Compound & Symmetry & System & Method & Remark & Result \\
\hline
diamond-cubic germanium & Fd$\bar{3}$m & Cr substitutional, at the measured lattice, charge -1, spin 3/2, about C3v symmetry, nucleus: Cr with 4 Ge at 2.45 to 2.46 Å, part of the defect and with the most spin & hybrid DFT (HSE06) & transition-metal guests' couplings missed their lab check; may be spin-contaminated; sensitive to the k-mesh; the orbital term is left out, and may be large & ⁵³Cr A-tensor principal component of smallest magnitude 3.42 MHz; intermediate-magnitude principal HFCC A$_{ii}$(⁵³Cr) 14.5 MHz; ⁵³Cr hyperfine tensor eigenvalue with the largest absolute value 14.5 MHz; core-polarization correction to the Fermi-contact hyperfine coupling of chromium-53 66.2 MHz \\
a-GeSe$_2$ & - & reaction Se-Se + H2S → Se-SH + H-Se of one molecule with one Se-Se bond, at one 2.36 Å bond picked as typical, with the attacked Se bonded to 1 Ge and 1 Se, and the leaving Se to 1 Se and 1 Ge at an angle of 101° to the bond & r2SCAN on r2SCAN+rVV10 geometries & barely checked against measurements; a learned potential made the glass; other bonds change too; probably about 0.2 eV too low, to judge by coupled cluster on molecules; the highest of 2 saddles; a higher saddle may lie on the way & transition state energy E$_{TS}$ (referenced to the free gas and pristine glass) 1.78 eV; barrier height from the molecule's lowest-energy configuration adjacent to the bond 1.79 eV \\
cubic ZnS (F-43m) containing 1.6×10²¹ cm⁻³ substitutional Al on Zn sites (6.25% site fraction) & - & periodic array of neutral dopants, at the undoped r2SCAN lattice, no spin-orbit coupling & TASK on r2SCAN geometries & not checked against measurements & ratio of free-electron concentration to dopant concentration 1 \\
5-atom W nanocluster on adsorbate-free beta-Si$_3$N$_4$(0001) & - & lowest form found, unreacted with the surface & rev-vdW-DF2 & the same calculation in r2SCAN+rVV10 missed its lab check; the intact adatom is only metastable; the surface is metastable, as it has a lower form; the flat form isn't level & E$_b$ = [n E$_{adatom}$/slab − E$_{cluster}$/slab − (n − 1) E$_{slab}$]/n 0.04 eV; ΔE for detaching one adatom to infinite separation on the surface -0.29 eV \\
excess fluorine atom in a-Ti$_{35}$Si$_{22}$N$_{43}$ & - & mean over cells, most stable site half filled in equilibrium with ideal F2 gas & PBEsol on rescaled r2SCAN geometries & not checked against measurements; the glass itself settled at a site, which makes this unsure; a site's energy may be too low, if the glass itself settled; a most stable site has a host atom moved to another place, and a lower one may have been missed; a learned potential made the glass & gas pressure at 25 °C as log₁₀(p/bar) -132.4; gas pressure at 100 °C as log₁₀(p/bar) -104.0; gas pressure at 400 °C as log₁₀(p/bar) -54.0 \\
adsorbed RuF on Al/Ru-terminated RuAl(110) & - & - & rev-vdW-DF2 & - & q$_{ads}$ (Bader) -0.79 e; Δφ on adsorption at 1.01 nm² per adsorbate 0.70 eV; largest harmonic frequency of the adsorbed species 603 cm-1 \\
a-InGaO (In:Ga = 2:1) & - & O atom (neighbours Ga at 1.90 Å (which has 5 O), In at 2.10 Å (4 O), In at 2.25 Å (6 O); 2.46 Å from the defect) at an O vacancy with one H 4.1 Å away (charge -1; as H on metal; the missing O was bonded to 1 In and 2 Ga; the metals nearest to the vacant site are In at 1.6 Å, In at 1.6 Å, In at 2.9 Å, In at 3.2 Å and Ga at 3.5 Å) & HSE06 ΔSCF on r2SCAN geometries & not checked against measurements; a learned potential made the glass; metals trap two of the electrons, and in HSE06 such forms are almost never as stable as charge +1; without the cell's charged background, about 0.2 eV higher per unit of positive charge & XPS chemical shift ΔE$_b$ of the O 1s level relative to its mean in the defect-free film -1.15 eV \\
adsorbate-free W(110) & - & N atom (in C2H6N; bonded to 2 C, and to 2 W of the surface; one of 2 alike) of the adsorbed product of the step Ti(NMe2)3* → Ti(NMe2)2* + NMe2* (earlier: Ti(NMe2)4 dissociates at its bond to NMe2), coverage 0.88 per nm² & PBEsol ΔSCF on r2SCAN+rVV10 geometries & not checked against measurements; the product may have lower forms & N 1s BE shift vs. N bonded to 2 C and Ti in Ti(NMe2)4(g) (adsorbate-free surface WF added) 0.70 eV \\
P-substituted γ-InSe (R3m, 3.12% P on the Se site, 5.3×10²⁰ cm⁻³) & - & bulk layered crystal, periodic array of neutral dopants, site beside 3 In (in its layer's lower half, along z), at the undoped r2SCAN+rVV10 lattice, site symmetry 3m, no spin-orbit coupling & r2SCAN on r2SCAN+rVV10 geometries & the same calculation in HSE06 missed its lab check; another form is close in energy, and other methods may prefer it & calculated energy gap change of the dopant-free host with an equal number of holes in a homogeneous neutralizing background 0.017 eV; optical band gap widening (undoped host, same hole concentration, jellium background) 0.627 eV; hole optical effective mass (undoped host, same hole concentration, jellium background) 0.551 m_e; unscreened plasma frequency ħω_p (undoped host, same hole density, compensating jellium) 1.15 eV \\
low quartz (silicon dioxide) & - & C at the Si position next to H at an interstitial site, net spin 1 μB at charge 0 and 0 μB at charge -1, in a metastable form at charge -1 & hybrid DFT (HSE06) & it has rearranged away from the named sites; one charge is never the lowest (negative U); such energies were too low in their lab check & vertical optical transition energy for electron ionization at q = -1 3.72 eV; vertical optical emission energy, defect to valence band, charge -1 before capture 4.11 eV \\
hafnium dioxide (HfO$_2$) & Pca2$_1$ & In at the Hf position, charge -2, spin 1/2, about C1 symmetry, nucleus: O with 3 Hf at 2.08 to 2.17 Å, 2.53 Å from the atom with the most spin & hybrid DFT (HSE06) & this charge is never the stable one; the electron may be partly the host's own & isotropic hyperfine interaction with the oxygen-17 nucleus -57.7 MHz; anisotropic ¹⁷O hyperfine coupling constant b (A∥ = a + 2b) -4.87 MHz; N↑ − N↓ in the atom's Voronoi cell 0.058 electrons; s-projected spin magnetization within the atom's PAW sphere 0.006 electrons; local p-channel spin population (PAW-sphere projection) 0.022 electrons \\
F-43m AlP host with zinc incorporated at 3.12% of the aluminum lattice positions (7.6×10²⁰ cm⁻³) & - & periodic array of neutral dopants, at the undoped r2SCAN lattice, no spin-orbit coupling & DFT (r2SCAN) & not checked against measurements & distance of E$_F$ below the VB edge (undoped host, equal number of holes, jellium countercharge) 0.129 eV \\